Calculated properties

SrCaCr(PO4)2 (P-1)
functional: r2SCAN+U
hole mass along the a-axis: 13 m_e

Na2Tl3InBr6 (C2/m)
functional: r2SCAN+rVV10
effective mass of holes in the c direction: 0.33 m_e
b-axis hole effective mass: 0.35 m_e
effective hole mass mh along the reciprocal axis a*: 37 m_e